| Formula | Space group | Functional | Cell volume per atom [A^3/atom] |
|---|---|---|---|
| RbBiClF6 | P-1 | r2SCAN | 18 |